Computed values

In5Al2P4Sb3 in Cm, neutral Sb-on-In antisite (site 1 of 5), 42-atom cell, from the pure elements | DFT (r2SCAN) | defect formation enthalpy ΔH$_{f}$ 1.71 eV
Hf$_{2}$S$_{4}$Te$_{2}$Zr in P3m1, No. 156, neutral $\mathrm{Hf_{Zr}}$, 36-atom host supercell, chemical potentials taken from the elemental phases | SOGGA (remark: doubtful: it includes the strain energy of another functional's geometry) | defect formation enthalpy ΔH$_{f}$ 0.09 eV
PbCd5S3Te3 in Cm, neutral Te vacancy (next to 2 Cd and 2 Pb), 36-atom cell, from the pure elements | DFT (LDA) (remark: doubtful: it includes the strain energy of another functional's geometry) | defect formation enthalpy ΔH$_{f}$ 1.72 eV
As$_{5}$SY$_{6}$ in C2/m, No. 12, neutral $\mathrm{V_{Y}}$ (site 2 of 2), 36-atom host supercell, chemical potentials taken from the elemental phases | DFT (r2SCAN) | defect formation enthalpy ΔH$_{f}$ 4.86 eV